Simulation summary

Crystal, Space group, Functional, Bulk modulus [GPa]
monoclinic Ta10AlZn, "C2/m, no. 12", PET-OMat-S (machine-learned potential), 175
tetragonal Sc6GaN7, "I4/mmm, no. 139", PET-OMat-S (machine-learned potential), 195
orthorhombic Mo3GeSi5, "Imm2, no. 44", PBEsol, 212
rhombohedral Sr2NiCu, "R3m, no. 160", PBEsol, 27